DFT results

According to r2SCAN meta-GGA, Co₁₇Ni₁₂ (I4̄3m) has a local magnetic moment on Ni of 0.78 Bohr magnetons.
According to r2SCAN meta-GGA, KTlSO₄ (P2₁/m) has an E_hull of 21 meV/atom, a cohesive energy Ec of 4.16 eV/atom, a calculated density of 4.48 g/cm^3 and a formation energy E_f calculated with spin–orbit coupling (SOC) of -1.664 eV/atom.
At the r2SCAN+rVV10 level, C₁₁H₁₆ClNO₃ (P1̄) shows a C 2p PDOS per atom integrated over occupied states of 2.7, a centre of gravity of the occupied C 2p states with respect to the top of the valence band of -5.21 eV, a H 1s PDOS per atom integrated over occupied states of 0.6, a centre of gravity of the occupied H 1s states with respect to the top of the valence band of -6.07 eV, an O 2p PDOS per atom integrated over occupied states of 4.9 and a centre of gravity of the occupied O 2p states with respect to the top of the valence band of -4.77 eV.
According to r2SCAN meta-GGA, Mg₂(O₂)F₅ (Cmmm) has an energy separation to the next valence band of the same spin of 0.11 eV and an E_VBM − E_VBM(opposite spin) of 0.05 eV.
According to r2SCAN+rVV10, Y4Cu3Bi8 (P-4m2) has a ρλ figure of merit along the worst transport axis of 83.5 ×10⁻¹⁶ Ω m².
At the r2SCAN meta-GGA level, Pt₂CuZn (Fm3̄m) shows a N(EF) including spin-orbit coupling of 0.17 per eV per atom and a spin-orbit-corrected cohesive energy E_coh of 4.30 eV/atom.
According to r2SCAN meta-GGA, MgCoSb (P4/nmm) (remark: metallic, and in good metals electrons carry most of the heat) has a B/G of 1.81, a speed of longitudinal sound waves of 4.70 km/s, a shear-wave speed cs of 2.65 km/s, an average elastic wave velocity vm of 2.95 km/s, a Debye temp. of 334 K and a minimum phonon thermal conductivity of 0.81 W m-1 K-1.
At the r2SCAN+U shifted to the HSE06 gap level, Li₃Cr₂O₅ (P1̄) shows a zero-frequency electronic refractive index of 2.24, a high-frequency dielectric constant ε∞ of 5.00, a refractive index at 589 nm of 2.53, a long-wavelength refractive-index anisotropy of 0.380, a refractive-index anisotropy at 589 nm of 0.952 and a direct-transition absorption onset at α = 1 × 10⁴ cm⁻¹ of 2.00 eV.
According to r2SCAN meta-GGA, La₂Rh₅Sb₂ (P4/mmm) has an enthalpy of formation of -0.64 eV/atom.
At the r2SCAN meta-GGA level, AgIn₁₇Ga₁₁ (Cm) shows a ρλ figure of merit along the worst transport axis of 25.0 ×10⁻¹⁶ Ω m².
According to HSE06 hybrid DFT, GdAg₃Cl₆ (C2) has a calculated smallest direct band-gap energy Eg,dir of 3.89 eV.
At the r2SCAN meta-GGA level, Ba₃ZnNb₂O₉ (P3̄m1) shows a me* (∥ ab) of 1.0 mₑ and an electron effective mass along the c axis of 1.8 mₑ.
At the HSE06 hybrid DFT level, Ni5RhIn3Sn3 (Pmm2) shows a calculated bandgap energy of 0.00 eV.
According to r2SCAN meta-GGA, ScInO₃ (P6₃/mmc) has a linear pressure coefficient of Eg of 37.1 meV/GPa, a calculated band gap volume deformation potential of -6.29 eV, a calculated slope of the minimum direct gap vs. ln(V/V0) of -6.29 eV and a hydrostatic bulk modulus of 170 GPa.
According to r2SCAN meta-GGA, Pd₇Ga₂Sn (I4/mmm) has a lightness (L*) of 81, a CIE 1976 a* coordinate of -1, a b* (CIELAB color) of 2 and a CIELAB chroma of 2.
According to r2SCAN meta-GGA, ZrCo₄Ge₆ (I4̄2m) has an enthalpy of formation of -0.18 eV/atom.
According to r2SCAN meta-GGA, Li2PaCoH8 (P2/m) has a ħω_p (intraband, unscreened) of 1.58 eV, a minimum unscreened plasma energy over polarizations of 1.16 eV, a lowest volume plasmon energy Ep of 17.05 eV, a total solar absorptance of an opaque surface of 76 %, a visible light transmittance of a 10 nm film of 86 % and a spectral width of the hyperbolic regime of 0.00 eV.
According to r2SCAN+rVV10, Ca2RhGa (R3m) has an enthalpy of formation of -0.51 eV/atom.
According to r2SCAN with spin–orbit coupling, Rb₆AsP (P6̄m2) has a VB spin splitting of 0.00 meV and a conduction-band spin splitting of 0.00 meV.
At the r2SCAN+rVV10 shifted to the HSE06 gap level, Cs₃Br₂Cl (Immm) shows a zero-frequency electronic refractive index of 1.61, a high-frequency dielectric constant ε∞ of 2.59, a refractive index at 589 nm of 1.63, a long-wavelength refractive-index anisotropy of 0.001, a refractive-index anisotropy at 589 nm of 0.001 and an Abbe number of 40.
At the r2SCAN meta-GGA level, HfZr₃Ti (Cmcm) shows a volume per atom of 21.9 Å³/atom.
According to r2SCAN meta-GGA, Mg₂Zn₂Ga (Immm) has a ρλ figure of merit along the worst transport axis of 13.9 ×10⁻¹⁶ Ω m².
According to r2SCAN meta-GGA, LaMnZr₂N₄ (Cmcm) has an enthalpy of formation of -1.55 eV/atom.
At the r2SCAN+rVV10 level, Ca₂MgZnBi₄ (I4̄m2) shows a mean net atomic charge of Ca from Bader analysis of 1.39 e, a mean net atomic charge of Mg from Bader analysis of 1.54 e, a mean net atomic charge of Zn from Bader analysis of -0.04 e and a mean net atomic charge of Bi from Bader analysis of -1.07 e.
According to r2SCAN meta-GGA, Sr₄AuZn₃ (Pmm2) has a N(EF) including spin-orbit coupling of 0.74 per eV per atom.
At the r2SCAN+rVV10 level, BaSrNi (C2/m) shows a ρλ figure of merit along the worst transport axis of 102 ×10⁻¹⁶ Ω m².
At the r2SCAN meta-GGA level, Sc₅O (C2/c) shows a Sc 3d PDOS per atom integrated over occupied states of 1.8, a centroid of the occupied Sc 3d PDOS (EF = 0) of -0.87 eV, an O 2p PDOS per atom integrated over occupied states of 5.0 and a centroid of the occupied O 2p PDOS (EF = 0) of -6.56 eV.
At the r2SCAN meta-GGA level, MnRhGe (P6₃/mmc) shows a Ge 4p PDOS per atom integrated over occupied states of 3.0 and a centroid of the occupied Ge 4p PDOS (EF = 0) of -4.31 eV.
At the r2SCAN meta-GGA level, YFeNiP₂ (I4̄m2) shows a fractional change in magnetic moment per fractional change in volume of 1.13 and a hydrostatic bulk modulus of 143 GPa.
At the r2SCAN meta-GGA level, Ta₅V (Cmcm) shows a Fermi-level DOS projected onto Ta 5d orbitals (per eV per Ta atom) of 0.36 and a Fermi-level DOS projected onto V 3d orbitals (per eV per V atom) of 0.65.
According to r2SCAN shifted to the HSE06 gap, BaY₂Ge₃O₁₀ (P2₁/m) has a refractive index for 589 nm light polarised parallel to the b-axis of 1.78, a 589 nm refractive index for polarization 41° off the c-axis of 1.79 and a refractive index at 589 nm for light polarized at 25° to a of 1.81.
At the r2SCAN shifted to the HSE06 gap level, Zr₃Pt₃As₄ (I4̄3d) shows a direct-transition absorption coefficient α(589 nm) of 42 per μm and a limiting efficiency of a 0.5-micrometre-thick solar cell based on the direct absorption spectrum of 25.5 %.